{"formula": "tetragonal TiVMn2", "sg": "No. 123", "xc": "DFT (r2SCAN)", "average interband ε₂ between 800 and 2500 nm": 34}
{"formula": "orthorhombic Ru2ZnP", "sg": "No. 63", "xc": "DFT (r2SCAN)", "average interband ε₂ between 800 and 2500 nm": 17}
{"formula": "Ti3NbB4", "sg": "Amm2", "xc": "DFT (r2SCAN)", "average interband ε₂ between 800 and 2500 nm": 16}
{"formula": "orthorhombic Rh2IrGa4", "sg": "No. 65", "xc": "DFT (r2SCAN)", "average interband ε₂ between 800 and 2500 nm": 24}
{"formula": "orthorhombic CoRhIr", "sg": "No. 44", "xc": "DFT (r2SCAN)", "average interband ε₂ between 800 and 2500 nm": 82}
{"formula": "orthorhombic SrPt5Ga2", "sg": "No. 71", "xc": "DFT (r2SCAN)", "average interband ε₂ between 800 and 2500 nm": 28}
{"formula": "Zr2Pd3Zn", "sg": "P4mm", "xc": "DFT (r2SCAN)", "average interband ε₂ between 800 and 2500 nm": 19}
{"formula": "orthorhombic BaRhZn3", "sg": "No. 74", "xc": "DFT (r2SCAN)", "average interband ε₂ between 800 and 2500 nm": 19}
{"formula": "trigonal RhIr2", "sg": "No. 164", "xc": "DFT (r2SCAN)", "average interband ε₂ between 800 and 2500 nm": 60}
{"formula": "tetragonal Pd4CuInP", "sg": "No. 123", "xc": "DFT (r2SCAN)", "average interband ε₂ between 800 and 2500 nm": 31}
{"formula": "tetragonal MgCu5In2", "sg": "No. 123", "xc": "DFT (r2SCAN)", "average interband ε₂ between 800 and 2500 nm": 7.8}
{"formula": "monoclinic Sr3Ir2Sb4", "sg": "No. 12", "xc": "r2SCAN+rVV10", "average interband ε₂ between 800 and 2500 nm": 25}
{"formula": "LaTi4N6", "sg": "Cmcm", "xc": "DFT (r2SCAN)", "average interband ε₂ between 800 and 2500 nm": 8.4}
{"formula": "monoclinic Pd8Sb2As", "sg": "No. 12", "xc": "DFT (r2SCAN)", "average interband ε₂ between 800 and 2500 nm": 38}
{"formula": "monoclinic BaRh2P2", "sg": "No. 15", "xc": "DFT (r2SCAN)", "average interband ε₂ between 800 and 2500 nm": 27}
{"formula": "tetragonal ScPd4CuGa2", "sg": "No. 123", "xc": "DFT (r2SCAN)", "average interband ε₂ between 800 and 2500 nm": 20}
{"formula": "tetragonal LaAuAl6", "sg": "No. 123", "xc": "DFT (r2SCAN)", "average interband ε₂ between 800 and 2500 nm": 41}
{"formula": "Chevrel MgMo6S8", "xc": "DFT (r2SCAN)", "average interband ε₂ between 800 and 2500 nm": 4.3}
{"formula": "orthorhombic ScPd3Zn2", "sg": "No. 65", "xc": "DFT (r2SCAN)", "average interband ε₂ between 800 and 2500 nm": 32}
{"formula": "monoclinic Au7Sb", "sg": "No. 12", "xc": "DFT (r2SCAN)", "average interband ε₂ between 800 and 2500 nm": 52}
{"formula": "tetragonal Ag3Au4Ga", "sg": "No. 139", "xc": "DFT (r2SCAN)", "average interband ε₂ between 800 and 2500 nm": 42}
{"formula": "monoclinic Nb2PdS6", "sg": "No. 12", "xc": "r2SCAN+rVV10", "average interband ε₂ between 800 and 2500 nm": 4.7}
{"formula": "orthorhombic HfNiIr", "sg": "No. 63", "xc": "DFT (r2SCAN)", "average interband ε₂ between 800 and 2500 nm": 29}
{"formula": "CaNi2P4", "sg": "Fddd", "xc": "DFT (r2SCAN)", "average interband ε₂ between 800 and 2500 nm": 19}
{"formula": "tetragonal Co2VSi", "sg": "No. 123", "xc": "DFT (r2SCAN)", "average interband ε₂ between 800 and 2500 nm": 30}
{"formula": "monoclinic BaCuP2", "sg": "No. 10", "xc": "DFT (r2SCAN)", "average interband ε₂ between 800 and 2500 nm": 12}
{"formula": "rhombohedral LaRh2Sn", "sg": "No. 166", "xc": "DFT (r2SCAN)", "average interband ε₂ between 800 and 2500 nm": 28}
{"formula": "hexagonal Zr2VMn3", "sg": "No. 194", "xc": "DFT (r2SCAN)", "average interband ε₂ between 800 and 2500 nm": 38}
{"formula": "orthorhombic Ti2Zn", "sg": "No. 63", "xc": "DFT (r2SCAN)", "average interband ε₂ between 800 and 2500 nm": 44}
{"formula": "hexagonal ZrPdAs", "sg": "No. 189", "xc": "DFT (r2SCAN)", "average interband ε₂ between 800 and 2500 nm": 22}
{"formula": "tetragonal CaFeRuGe2", "sg": "No. 119", "xc": "DFT (r2SCAN)", "average interband ε₂ between 800 and 2500 nm": 20}
{"formula": "orthorhombic Hf3Ru4P4", "sg": "No. 71", "xc": "DFT (r2SCAN)", "average interband ε₂ between 800 and 2500 nm": 27}